| crystal | symmetry | method | formation energy referenced to the Cm phases of Cd<sub>2</sub>Hg<sub>3</sub>STe<sub>4</sub> and Zn<sub>2</sub>Hg<sub>3</sub>STe<sub>4</sub> [meV per atom] |
|---|---|---|---|
| Cd1 Hg3 S1 Te4 Zn1 | #8 | r2SCAN+D3(BJ)-ATM | 2.586 |